Computed values

Calculations on interstitial H at the (111) extrinsic stacking fault in cubic germanium (Ge) in Fd-3m, #227 (q = +1) with r2SCAN (VASP) (remark: not checked against measurements) yield a segregation energy at the most favorable site in or next to the fault (negative if bound) of -0.095 eV.

With rev-vdW-DF2, we obtain for B substituting for one Cu atom at a depth of 1.2 Å in Cu(110) (structural relaxation displaces boron from the site) (remark: this method missed its lab check on pure metals; a whole plane shifted sideways, so it may depend on the slab's size; reference state: a whole plane shifted sideways, so it may depend on the slab's size) an energy of the impurity at this site relative to the same kind of site 3.7 Å deep (negative means more stable here) of -0.41 eV.

Calculations on substitutional Mo on the Ag site at the maximum of the generalized stacking fault energy (GSFE) curve for 1/6[11-2] slip on the (111) plane in cubic silver (Ag) in Fm-3m, #225 with PBEsol on r2SCAN geometries (remark: not checked against measurements; this method finds another magnetic state) yield a ΔE_seg (site adjacent to the fault plane, nearest position, negative = segregation favored) of 0.070 eV and an E_seg at the most stable site near the fault, negative for binding of 0.007 eV.

Calculations on Se on W's site at the top of the slip by 1/2[1-11] on (110) in W in Im-3m with DFT-r2SCAN (remark: not checked against measurements) yield a ΔE_seg (site adjacent to the fault plane, nearest position, negative = segregation favored) of -1.349 eV and a change in fault energy per 1% of sites, estimated for a dilute random solid solution of -64.0 mJ/m².

Calculations on Ge substituting for Si at the (0001) stacking fault in hexagonal tantalum disilicide (TaSi2) in P6222, #180 (1/6[2-1-10] translation across the fault plane) with RPBE on r2SCAN geometries (remark: not checked against measurements) yield a ΔE_seg (site adjacent to the fault plane, nearest position, negative = segregation favored) of -0.043 eV and an E_seg at the most stable site near the fault, negative for binding of -0.079 eV.

With r2SCAN (VASP), we obtain for As_Ga at the (111) extrinsic stacking fault in cubic gallium arsenide (GaAs) in F-43m, #216 (q = 0) (remark: not checked against measurements) a ΔE_seg (site adjacent to the fault plane, nearest position, negative = segregation favored) of -0.114 eV, an E_seg at the most stable site near the fault, negative for binding of -0.115 eV and a change in the fault energy per 1% of sites (of the Ga sites, estimated for a dilute random solution) of -3.6 mJ/m².

With RPBE on rescaled rev-vdW-DF2 geometries, we obtain for the O_Ni defect 1.4 Å beneath the Al-terminated (100) surface of NiAl (structural relaxation displaces oxygen from the site) (remark: the same calculation in rev-vdW-DF2 missed its lab check on pure metals) an energy of the impurity at this site relative to the same kind of site 4.3 Å deep (negative means more stable here) of -2.24 eV.

Calculations on Pt on Rh's site at the antiphase boundary on (110) in RhAl in Pm-3m (with a shift of 1/2[1-11], after sliding sideways from the ideal structure) with RPBE on r2SCAN geometries (remark: not checked against measurements) yield a ΔE_seg (site adjacent to the fault plane, nearest position, negative = segregation favored) of -0.667 eV.

Calculations on Zr on In's site at the coherent twin boundary on (111) in InP in F-43m (a rotation twin, charge +1) with PBEsol on rescaled r2SCAN geometries (VASP) (remark: not checked against measurements; uncertain by about 0.005 eV from the potential step across the fault) yield a dopant segregation energy at the site closest to the fault plane, taken from the side of the polar fault with the lower dopant energy, negative values meaning segregation is favored of -0.051 eV.

With rev-vdW-DF2, we obtain for F substituting for one Co atom at a depth of 0.1 Å in Co/Si-terminated CoSi(100) (structural relaxation displaces fluorine from the site) (remark: this method missed its lab check on pure metals; metastable, as the impurity lies lower away from the site) an energy of the impurity at this site relative to the same kind of site 4.3 Å deep (negative means more stable here) of -3.85 eV.

Calculations on vanadium on the niobium sublattice at the γus configuration for (110) slip by 1/2[1-11] in cubic niobium (Nb) in Im-3m, #229 with DFT-r2SCAN (remark: not checked against measurements) yield a ΔE_seg (site adjacent to the fault plane, nearest position, negative = segregation favored) of 0.043 eV, an E_seg at the most stable site near the fault, negative for binding of -0.004 eV and a change in fault energy per 1% of sites, estimated for a dilute random solid solution of 1.9 mJ/m².

Calculations on P substituting for Si at the (111) coherent twin boundary in cubic silicon carbide (SiC) in F-43m, #216 (rotational twin, defect charge q = +1) with HSE06 on r2SCAN geometries (remark: not checked against measurements) yield a dopant segregation energy at the site closest to the fault plane, taken from the side of the polar fault with the lower dopant energy, negative values meaning segregation is favored of 0.143 eV and a minimum segregation energy over sites near the planar fault, for the side of the polar fault on which the defect has the lower energy, negative if bound to the fault of 0.000 eV.

With HSE06 on r2SCAN geometries (VASP), we obtain for substitutional Al on the Si site at the I3 (T2) (0001) stacking fault in hexagonal silicon (Si) in P63/mmc, #194 (q = -1) (remark: not checked against measurements) a ΔE_seg (site adjacent to the fault plane, nearest position, negative = segregation favored) of 0.022 eV and an E_seg at the most stable site near the fault, negative for binding of 0.022 eV.

With DFT-r2SCAN, we obtain for Ti on Al's site at the prismatic stacking fault on (11-20) in AlN in P63mc (with a shift of 1/2[1-101], charge +1) (remark: not checked against measurements) a ΔE_seg (site adjacent to the fault plane, nearest position, negative = segregation favored) of -0.074 eV.

Calculations on O substituting for As at the (111) coherent twin boundary in cubic indium arsenide (InAs) in F-43m, #216 (rotational twin, defect charge q = +1) with HSE06 on r2SCAN geometries (remark: not checked against measurements) yield a dopant segregation energy at the site closest to the fault plane, taken from the side of the polar fault with the lower dopant energy, negative values meaning segregation is favored of -0.052 eV.

Calculations on interstitial F at the coherent twin boundary on (111) in Ru in Fm-3m with PBEsol on r2SCAN geometries (remark: not checked against measurements) yield a defect–fault interaction energy at the energetically preferred fault site, negative if attractive of 0.007 eV and an E_seg at the most stable site near the fault, negative for binding of -0.050 eV.